Calculated properties

* hexagonal InAl3C3 [No. 187]: PBE+D3+SOC (remark: doubtful: it includes the strain energy of another functional's geometry) formation energy from the elements 0.3 eV atom⁻¹
* hexagonal Cu2TeSe [No. 187]: PBEsol formation energy from the elements 0.0 eV atom⁻¹
* orthorhombic CsNS [No. 38]: PBEsol formation energy from the elements 0.0 eV atom⁻¹
* Pb3SeTe2 [P3m1]: PBEsol formation energy from the elements -0.2 eV atom⁻¹
* NiCu2 [Fm-3m]: PBE formation energy from the elements 0.4 eV atom⁻¹
* tetragonal Cd4SSeTe2 [No. 111]: PBEsol formation energy from the elements -0.5 eV atom⁻¹
* monoclinic Mg2GeSiN4 [No. 7]: SevenNet-0 (machine-learned potential) formation energy from the elements -0.9 eV atom⁻¹
* cubic CuS [No. 225]: SCAN (remark: doubtful: it includes the strain energy of another functional's geometry) formation energy from the elements -0.2 eV atom⁻¹ [measured: CuS (hexagonal, P63/mmc): formation enthalpy -53 kJ/mol]
* orthorhombic Al2PSb [No. 46]: RPBE (remark: doubtful: it includes the strain energy of another functional's geometry) formation energy from the elements -0.3 eV atom⁻¹
* tetragonal La3TiAl2O9 [No. 123]: PBEsol (remark: doubtful: it includes the strain energy of another functional's geometry) formation energy from the elements -3.4 eV atom⁻¹
* sphalerite ZnSe: PBE formation energy from the elements -0.7 eV atom⁻¹ [measured: formation enthalpy -163.2 kJ/mol (zincblende, 300 K)]
* Na2TaNbO6 [R3]: TPSS (remark: doubtful: it includes the strain energy of another functional's geometry) formation energy from the elements -2.6 eV atom⁻¹
* monoclinic In2Al4PAs5 [No. 8]: MACE-MPA-0 (machine-learned potential) formation energy from the elements -0.4 eV atom⁻¹
* Ga5P4As [R3m]: PET-MAD-S 1.6 (machine-learned potential) formation energy from the elements -0.5 eV atom⁻¹
* hexagonal Pb3C2Ge [No. 186]: PET-OMat-S (machine-learned potential) formation energy from the elements 1.2 eV atom⁻¹
* Ta3NbSi4 [Pmmm]: PBEsol formation energy from the elements -0.1 eV atom⁻¹
* monoclinic Sc5InN6 [No. 12]: PET-OMAD-S (machine-learned potential) formation energy from the elements -1.7 eV atom⁻¹
* orthorhombic Cu2SnO4 [No. 55]: MACE-MPA-0 (machine-learned potential) formation energy from the elements -1.0 eV atom⁻¹
* hexagonal ThPd2H2 [No. 191]: r2SCAN+rVV10 formation energy from the elements -0.6 eV atom⁻¹
* trigonal In2GaAlN4 [No. 156]: PBE+D3(BJ) (remark: doubtful: it includes the strain energy of another functional's geometry) formation energy from the elements -0.4 eV atom⁻¹
* monoclinic TiSnS4 [No. 10]: PBE (remark: doubtful: it includes the strain energy of another functional's geometry) formation energy from the elements -0.7 eV atom⁻¹
* hexagonal WVO4 [No. 187]: PBE+D3(BJ) formation energy from the elements -2.0 eV atom⁻¹
* orthorhombic Sn2SSe [No. 25]: PET-OMAD-S (machine-learned potential) formation energy from the elements -0.4 eV atom⁻¹
* HgCd2SSe2 [Imm2]: PET-OMat-S (machine-learned potential) formation energy from the elements -0.5 eV atom⁻¹
* tetragonal Fe9Ga2Ge [No. 139]: PET-OMat-S (machine-learned potential) formation energy from the elements -0.1 eV atom⁻¹
* orthorhombic CdZnSiO4 [No. 74]: PBEsol formation energy from the elements -1.8 eV atom⁻¹
* orthorhombic SrFe2ZrO6 [No. 44]: PBE (remark: doubtful: it includes the strain energy of another functional's geometry) formation energy from the elements -2.2 eV atom⁻¹
* Ta4Si3Ge [Pmmm]: PET-OMat-S (machine-learned potential) formation energy from the elements -0.2 eV atom⁻¹
* LiPtInPb [F-43m]: PET-OMat-S (machine-learned potential) formation energy from the elements -0.3 eV atom⁻¹
* hexagonal WMoSe2Te2 [No. 187]: optB88-vdW formation energy from the elements -0.3 eV atom⁻¹
* tetragonal BiGeSbTe4 [No. 119]: PBE (remark: doubtful: it includes the strain energy of another functional's geometry) formation energy from the elements 0.0 eV atom⁻¹
* RuAs4 [P21/c]: r²SCAN formation energy from the elements -0.2 eV atom⁻¹